Simulation summary

HfO₂ (Pca2₁), Si dopant on a Hf site adjacent to a Si dopant on a Hf site, charge -1, spin 1/2, about C1 symmetry, nucleus: O with 1 Si at 1.67 Å and 2 Hf at 2.05 to 2.24 Å, 1.67 Å from the atom with the most spin | r2SCAN on HSE06 geometries (remark: this charge is never the stable one; the electron may be partly the host's own; the sign means little, as η is near 1) | quadrupole coupling eQVzz/h of ¹⁷O: 3.42 MHz
ZnO, Cu dopant on a Zn site adjacent to a S dopant on an O site, charge 0, spin 1/2, about Cs symmetry, nucleus: O with 1 Cu at 1.91 Å and 3 Zn at 1.96 to 1.98 Å, 1.91 Å from the atom with the most spin, mean of 2 alike | r2SCAN on HSE06 geometries | quadrupole coupling eQVzz/h of ¹⁷O: 0.79 MHz | net spin on the atom (in its Voronoi cell): 0.086 electrons
monoclinic ZrO₂ (P2₁/c), C dopant on an O site adjacent to a Cl dopant on an O site, charge 0, spin 1/2, on the O site with 4 Zr at a mean 2.21 Å and the O site with 3 Zr at a mean 2.09 Å, about C1 symmetry, nucleus: O with 3 Zr at 2.04 to 2.18 Å, 4.27 Å from the atom with the most spin | PBEsol on HSE06 geometries (remark: this charge is never the stable one; the sign means little, as η is near 1) | quadrupole coupling eQVzz/h of ¹⁷O: 0.35 MHz
anatase TiO₂, Mn dopant on a Ti site, charge -2, spin 5/2, about D2d symmetry, nucleus: O with 2 Ti at 1.83 to 1.91 Å and 1 Mn at 2.05 Å, 2.05 Å from the atom with the most spin, mean of 4 alike | r2SCAN on HSE06 geometries | quadrupole coupling eQVzz/h of ¹⁷O: -0.75 MHz | net spin on the atom (in its Voronoi cell): 0.037 electrons
HfZrO₄ (Pc), Al dopant on a Zr site adjacent to a La dopant on a Zr site, polar orthorhombic phase, Hf and Zr in alternate (001) planes, charge -1, spin 1/2, about C1 symmetry, nucleus: O with 1 O at 2.09 Å, 2 Hf at 2.14 to 2.21 Å and 1 Zr at 2.15 Å, with the most spin | r2SCAN on HSE06 geometries (remark: this charge is never the stable one) | quadrupole coupling eQVzz/h of ¹⁷O: -7.59 MHz | net spin on the atom (in its Voronoi cell): 0.483 electrons
ZrSiO₄ (I4₁/amd), F dopant on an O site adjacent to a P dopant on a Si site, charge -1, spin 1/2, about C1 symmetry, nucleus: O with 1 Si at 1.62 Å and 2 Zr at 2.21 to 2.24 Å, 5.65 Å from the atom with the most spin | PBEsol on HSE06 geometries (remark: this charge is never the stable one; the sign means little, as η is near 1) | quadrupole coupling eQVzz/h of ¹⁷O: -2.61 MHz
alpha-quartz GeO₂ (P3₁21), Hf dopant on a Ge site, charge +1, spin 1/2, about C1 symmetry, nucleus: O with 2 Ge at 1.71 to 1.75 Å, 2.83 Å from the atom with the most spin | r2SCAN on HSE06 geometries | quadrupole coupling eQVzz/h of ¹⁷O: -7.65 MHz | net spin on the atom (in its Voronoi cell): 0.040 electrons
MgO (Fm-3m), F on O's site next to Ti on Mg's site, charge +1, spin 1, about C4v symmetry, nucleus: O with 5 Mg at 2.09 to 2.14 Å and 1 Ti at 2.13 Å, 2.13 Å from the atom with the most spin, mean of 4 alike | r2SCAN on HSE06 geometries | quadrupole coupling eQVzz/h of ¹⁷O: 0.40 MHz | net spin on the atom (in its Voronoi cell): 0.035 electrons
α-Al₂O₃ (R3̄c), Zn dopant on an Al site adjacent to Cu at an interstitial site, charge +1, spin 1/2, about C1 symmetry, nucleus: O with 3 Al at 1.84 to 1.96 Å, 1 Cu at 2.09 Å and 1 Zn at 2.11 Å, 2.09 Å from the atom with the most spin | r2SCAN on HSE06 geometries | quadrupole coupling eQVzz/h of ¹⁷O: 1.48 MHz | net spin on the atom (in its Voronoi cell): -0.005 electrons
hafnon (HfSiO₄), Ti dopant on a Hf site adjacent to an O monovacancy, charge -1, spin 1/2, about Cs symmetry, nucleus: O with 1 Si at 1.61 Å, 1 Ti at 2.13 Å and 1 Hf at 2.20 Å, 2.13 Å from the atom with the most spin, mean of 2 alike | HSE (remark: the sign means little, as η is near 1) | quadrupole coupling eQVzz/h of ¹⁷O: 2.99 MHz | field-gradient asymmetry η: 0.92
α-quartz SiO₂ (P3₂21), Zr dopant on a Si site adjacent to K at an interstitial site, charge 0, spin 1/2, about C1 symmetry, nucleus: O with 1 Si at 1.58 Å, 1 Zr at 2.03 Å and 1 K at 2.65 Å, 2.03 Å from the atom with the most spin | r2SCAN on HSE06 geometries (remark: this charge is never the stable one) | quadrupole coupling eQVzz/h of ¹⁷O: -2.68 MHz | net spin on the atom (in its Voronoi cell): 0.054 electrons
cubic Y2O3 (Ia-3), Ge on Y's site next to a vacancy of O, charge -2, spin 1/2, on the Y site with 6 O at a mean 2.28 Å, about C1 symmetry, nucleus: O with 3 Y at 2.15 to 2.23 Å, 3.29 Å from the atom with the most spin | r2SCAN on HSE06 geometries | quadrupole coupling eQVzz/h of ¹⁷O: -0.83 MHz | net spin on the atom (in its Voronoi cell): 0.039 electrons
β-Ga2O3 (C2/m), Sn on Ga's site next to Zn on Ga's site, charge +1, spin 1/2, on the Ga site with 4 O at a mean 1.84 Å and the Ga site with 6 O at a mean 2.00 Å, about Cs symmetry, nucleus: O with 1 Zn at 2.02 Å and 2 Ga at 2.05 Å, with the most spin | r2SCAN on HSE06 geometries | quadrupole coupling eQVzz/h of ¹⁷O: -11.4 MHz | net spin on the atom (in its Voronoi cell): 0.750 electrons
A-La₂O₃, Hf dopant on a La site adjacent to an O monovacancy, charge 0, spin 1/2, on the O site with 4 La at a mean 2.39 Å, about Cs symmetry, nucleus: O with 1 Hf at 2.04 Å and 3 La at 2.38 to 2.47 Å, 2.45 Å from the atom with the most spin, mean of 2 alike | r2SCAN on HSE06 geometries (remark: this charge is never the stable one; the sign means little, as η is near 1) | quadrupole coupling eQVzz/h of ¹⁷O: 0.69 MHz
rutile SnO2 (P42/mnm), Cd on Sn's site, charge +1, spin 3/2, about C1 symmetry, nucleus: O with 2 Sn at 2.02 to 2.06 Å and 1 Cd at 2.14 Å, 2.76 Å from the atom with the most spin | r2SCAN on HSE06 geometries | quadrupole coupling eQVzz/h of ¹⁷O: 7.85 MHz | net spin on the atom (in its Voronoi cell): 0.217 electrons